At the r2SCAN level, the neutral Ge vacancy (VGe) in Ge3Y5 [P63/mcm] (Ge-rich) shows a unrelaxed formation energy of 3.86 eV.
At the r2SCAN level, the (101) surface of Lu2BiO2 [I4/mmm] (ending in O over Lu) shows a work function of 2.39 eV.
According to r2SCAN+rVV10 with HSE06 band edges, F on Se's site in AgCu2TaSe4 [P-42m] (in the growth that favours it most) has a formation energy with Fermi level in mid gap of 2.58 eV.
At the r2SCAN with HSE06 band edges level, antisite Sb on the Zn sublattice (SbZn) in O4Sb2Zn [P42/mbc] (in the growth that favours it most) shows a formation energy with Fermi level in mid gap of 1.00 eV.